Within MACE-MPA-0 (machine-learned potential), a neutral Y self-interstitial (Yᵢ) in Mg₃Y₃PdCuGa (space group P3) (27-atom cell, chemical potentials of the pure elements) is found to have a formation energy of 3.26 eV.

A neutral missing C atom (V(C)) in LaAl₂C₂ (lanthanum aluminum carbide) (space group P3̄m1) (30-atom cell, chemical potentials of the pure elements) was studied in PET-OMat-S (machine-learned potential), where its formation energy equals 1.56 eV.

A neutral missing Cl atom (V(Cl)) in TmBi₂O₄Cl (space group P4/mmm) (32-atom cell, chemical potentials of the pure elements) was studied in MACE-MPA-0 (machine-learned potential), where its formation energy equals 2.53 eV.

Within HSE06, a neutral missing In atom (V(In)) in In₂Al₅Sb₇ (indium aluminum antimonide) (space group I4̄m2) (28-atom cell, chemical potentials of the pure elements) (remark: doubtful: it includes the strain energy of another functional's geometry) is found to have a formation energy of 3.28 eV.

Within PET-OMat-S (machine-learned potential), a neutral Y-on-Al antisite (11-fold site) in YRhAl5 (space group P4/mmm) (56-atom cell, from the pure elements) is found to have a formation energy of 1.16 eV.

Within rMS-RPBEl, a neutral Te-on-Bi antisite (Te(Bi)) in Y₄BiTe₃ (yttrium bismuth telluride) (space group Cmmm) (32-atom cell, chemical potentials of the pure elements) (remark: doubtful: it includes the strain energy of another functional's geometry) is found to have a formation energy of -0.62 eV.

A neutral Na-on-Cu antisite (Na(Cu)) in NaCuS (sodium copper sulfide) (space group P6₃/mmc) (24-atom cell, chemical potentials of the pure elements) was studied in HSE06, where its formation energy equals 0.06 eV.

A neutral missing O atom (Va(O)) (2-fold site) in Ba₂SrV₂O₈ (barium strontium vanadium oxide) (space group R3̄m) (26-atom cell, chemical potentials of the pure elements) was studied in r2SCAN (remark: doubtful: the cell's symmetry or starting geometry may have kept it from a lower structure), where its formation energy equals 5.45 eV.

Within r2SCAN+SOC, a neutral C vacancy (next to 6 Ti) in Ti5TaAl2C4 (space group P-3m1) (48-atom cell, from the pure elements) is found to have a formation energy of 2.71 eV.

Within PET-OMat-S (machine-learned potential), a neutral missing Ti atom (V(Ti)) in Ti-Mn compound TiMn₂ (space group Fd3̄m) (Mn-rich limit, 24-atom supercell) is found to have a formation energy of 3.01 eV.

A neutral missing Se atom (V(Se)) (next to 2 Cu) in a sheet of Cu₂Sb₂Se₅ (36-atom cell, chemical potentials of the pure elements) was studied in r2SCAN+SOC (remark: doubtful: it includes the strain energy of another functional's geometry), where its formation energy equals 0.40 eV.

A neutral Ag-on-Ga antisite (9-fold site) in Ag6InGa8 (space group R-3) (30-atom cell, from the pure elements) was studied in r2SCAN+rVV10 (remark: doubtful: it includes the strain energy of another functional's geometry), where its formation energy equals 0.02 eV.

A neutral Cl vacancy in CsSbCl6 (space group R-3) (32-atom cell, from the pure elements) was studied in PBEsol, where its formation energy equals 1.25 eV.

A neutral In vacancy in Zr2InC (space group R-3m) (52-atom cell, from the pure elements) was studied in PBEsol, where its formation energy equals 2.31 eV.

Neutral interstitial Cu (Cuᵢ) in Bi₃SbSTe₅ (space group Cm) (30-atom cell, chemical potentials of the pure elements) was studied in PBEsol+D3(BJ) (remark: doubtful: it includes the strain energy of another functional's geometry), where its formation energy equals 0.71 eV.

Within LDA, neutral interstitial C (Cᵢ) in VW₂Si₆ (vanadium tungsten silicide) (space group C222) (36-atom cell, chemical potentials of the pure elements) (remark: doubtful: it includes the strain energy of another functional's geometry) is found to have a formation energy of 4.03 eV.